{"compound": "(110) TaYO4 surface", "space_group": "No. 109", "system": "t_film = 12.2 Å", "method": "PBEsol", "electron affinity (EA) [eV]": 3.54}